1. Mg-doped 4H-SiC (P6₃mc, 1.56% of C sites substituted, 7.6×10²⁰ cm⁻³), periodic array of neutral dopants, site beside 4 Si (hexagonal), at the undoped r2SCAN lattice, a competing form, moved to the site beside 4 Si (quasi-cubic), site symmetry 1: r2SCAN (remark: not checked against measurements) energy relative to the preferred form with site symmetry m 0.03 eV, mean NN distance dNN of Mg 2.366 Å, shortest Mg nearest-neighbor distance 2.116 Å, largest distance from Mg to a nearest neighbor 2.800 Å, magnitude of the Mg off-centring from the lattice site 1.14 Å